When the fragmentation of gas-phase ScCl₃(OH₂)⁺ to H₂O⁺ and neutral ScCl₃ is calculated with ωB97M-V//ωB97X-D3(BJ) (remark: not checked against measurements), the E_diss at 0 K is 3.51 eV.
When the gas-phase dissociation GeHMeCl⁺ → GeMeCl + H⁺ is calculated with ωB97M-V//ωB97X-D3(BJ) (remark: not checked against measurements), the E_diss at 0 K is 7.85 eV.
When F atom loss from gas-phase RuH₂F₂⁻ to give RuH₂F⁻ is calculated with ωB97M-V//ωB97X-D3(BJ) (remark: not checked against measurements), the E_diss at 0 K is 4.74 eV.
When the dissociation of MoBr₂(CO)₄⁺ into MoBr₂(CO)₃⁺ and CO in the gas phase is calculated with ωB97M-V//ωB97X-D3(BJ) (remark: not checked against measurements), the E_diss at 0 K is 1.19 eV.
We ran ωB97M-V//ωB97X-D3(BJ) on the dissociation of Ga(OH)₂⁺ into Ga(OH)⁺ and OH in the gas phase (remark: not checked against measurements) and found that its E_diss at 0 K is 3.91 eV.
We ran ωB97M-V//ωB97X-D3(BJ) on the gas-phase dissociation GeF4(thf)⁺ (in loosely held pieces) → GeF4 + THF⁺ (thf: tetrahydrofuran) (remark: not checked against measurements) and found that its E_diss at 0 K is 0.19 eV.
We ran ωB97M-V//ωB97X-D3(BJ) on the dissociation of Rh(CO)₂⁺ into Rh(CO)⁺ and CO in the gas phase (remark: not checked against measurements; unsure, as CCSD(T) disagrees; a ground state's spin is unsure) and found that its E_diss at 0 K is 1.26 eV.
When elimination of a neutral I atom from gaseous NH₂I⁻ (a loosely bound anionic complex) to form NH₂⁻ is calculated with ωB97M-V//ωB97X-D3(BJ) (remark: not checked against measurements), the E_diss at 0 K is 2.60 eV.
When removal of one neutral CO fragment from the free Mo(CO)₃⁻ ion to leave Mo(CO)₂⁻ is calculated with ωB97M-V//ωB97X-D3(BJ) (remark: not checked against measurements), the E_diss at 0 K is 2.35 eV.
When the gas-phase dissociation InMe(NHtBu)⁺ → In(NHtBu)⁺ + CH3 is calculated with ωB97M-V//ωB97X-D3(BJ) (remark: not checked against measurements), the E_diss at 0 K is 2.14 eV.
When the gas-phase dissociation RuMeF⁻ → RuF⁻ + CH3 is calculated with ωB97M-V//ωB97X-D3(BJ) (remark: not checked against measurements; a structure keeps a stray imaginary mode), the E_diss at 0 K is 3.07 eV.
When the gas-phase dissociation ScCl3(SMe2)⁻ → ScCl2(SMe2)⁻ + Cl is calculated with ωB97M-V//ωB97X-D3(BJ) (remark: not checked against measurements; a ground state's spin is unsure), the E_diss at 0 K is 5.72 eV.
When the gas-phase dissociation AlMe2(CF3)⁺ → AlMe(CF3)⁺ (rearranged) + CH3 is calculated with ωB97M-V//ωB97X-D3(BJ) (remark: not checked against measurements), the E_diss at 0 K is -0.03 eV.
We ran ωB97M-V//ωB97X-D3(BJ) on Br⁺ loss from the rearranged gas-phase NbBr₅⁺ ion to give NbBr₄ (remark: not checked against measurements; far from the other functionals) and found that its E_diss at 0 K is 4.38 eV.
When the gas-phase dissociation InCl3(OMe2)⁻ → InCl3⁻ + Me2O is calculated with ωB97M-V//ωB97X-D3(BJ) (remark: not checked against measurements), the E_diss at 0 K is 0.15 eV.
We ran ωB97M-V//ωB97X-D3(BJ) on the gas-phase dissociation ReI3⁻ → ReI2⁻ + I (remark: not checked against measurements) and found that its E_diss at 0 K is 2.49 eV.
When the gas-phase dissociation CF3CH2CF3⁻ (rearranged) → CF3CH2⁻ + CF3 (parent molecule: 1,1,1,3,3,3-hexafluoropropane) is calculated with ωB97M-V//ωB97X-D3(BJ) (remark: not checked against measurements; the ion is at best metastable), the E_diss at 0 K is 2.20 eV.
We ran ωB97M-V//ωB97X-D3(BJ) on the gas-phase dissociation ZnCl(OAc)⁺ (rearranged) → ZnCl⁺ + OAc (remark: not checked against measurements) and found that its E_diss at 0 K is 3.01 eV.
We ran ωB97M-V//ωB97X-D3(BJ) on the gas-phase dissociation RuHCl3⁻ → RuHCl2 + Cl⁻ (remark: not checked against measurements; a ground state's spin is unsure) and found that its E_diss at 0 K is 2.32 eV.
We ran ωB97M-V//ωB97X-D3(BJ) on the gas-phase dissociation SeH(SMe)⁺ → SeH + SMe⁺ (remark: not checked against measurements) and found that its E_diss at 0 K is 3.18 eV.
When the gas-phase dissociation NiPr2⁺ (rearranged) → NiPr + iPr⁺ (parent molecule: diisopropylaminyl radical) is calculated with ωB97M-V//ωB97X-D3(BJ) (remark: not checked against measurements), the E_diss at 0 K is 5.22 eV.
We ran ωB97M-V//ωB97X-D3(BJ) on the gas-phase dissociation WO2(OiPr)2⁺ → WO(OiPr)2 + O⁺ (remark: not checked against measurements) and found that its E_diss at 0 K is 10.84 eV.
We ran ωB97M-V//ωB97X-D3(BJ) on the dissociation of GeF(NH₂)₃⁺ into GeF(NH₂)₂⁺ and NH₂ in the gas phase (remark: not checked against measurements) and found that its E_diss at 0 K is 1.68 eV.
We ran ωB97M-V//ωB97X-D3(BJ) on the gas-phase dissociation MoCp2Cl⁺ → MoCpCl + Cp⁺ (remark: not checked against measurements; a ground state's spin is unsure) and found that its E_diss at 0 K is 5.65 eV.
When the gas-phase dissociation AlH(OMe)2⁺ → AlH(OMe)⁺ + OCH3 is calculated with ωB97M-V//ωB97X-D3(BJ) (remark: not checked against measurements), the E_diss at 0 K is 1.93 eV.
When the gas-phase dissociation toluene⁺ → Ph⁺ + CH3 is calculated with ωB97M-V//ωB97X-D3(BJ) (remark: not checked against measurements), the E_diss at 0 K is 3.87 eV.
When the gas-phase dissociation AlMe3(NH3)⁺ → AlMe3 + NH3⁺ is calculated with ωB97M-V//ωB97X-D3(BJ) (remark: not checked against measurements), the E_diss at 0 K is 3.08 eV.
We ran ωB97M-V//ωB97X-D3(BJ) on cleavage of free MoF₄Cl⁺ into MoF₄ and Cl with the charge retained on the Cl fragment (remark: not checked against measurements) and found that its E_diss at 0 K is 5.60 eV.
When the gas-phase dissociation InMeBr2⁺ → InBr2 + CH3⁺ is calculated with ωB97M-V//ωB97X-D3(BJ) (remark: not checked against measurements), the E_diss at 0 K is 2.83 eV.
When removal of one neutral NSi₂H₆ fragment from the free TiCl₃(NSi₂H₆)⁻ ion to leave TiCl₃⁻ is calculated with ωB97M-V//ωB97X-D3(BJ) (remark: not checked against measurements), the E_diss at 0 K is 4.13 eV.
We ran ωB97M-V//ωB97X-D3(BJ) on the gas-phase dissociation CF3O⁺ (much stretched) → CF3⁺ + O (parent molecule: trifluoromethoxy radical) (remark: not checked against measurements; DFT may falsely share the charge between the ion's pieces) and found that its E_diss at 0 K is 0.43 eV.
When removal of one neutral NO fragment from the free W(CO)₂(NO)⁻ ion to leave W(CO)₂⁻ is calculated with ωB97M-V//ωB97X-D3(BJ) (remark: not checked against measurements; a ground state's spin is unsure; spin-contaminated), the E_diss at 0 K is 3.22 eV.